Q: What does GGA-PBEsol give for Co3Fe3Ni2 (space group P2/m, No. 10) (1/1 SL)?
A: The formation energy is 0.02 eV per atom.

Task: estimate the r2SCAN meta-GGA result for InNZr2 (space group R-3m, No. 166).
Answer: formation energy -1.21 eV per atom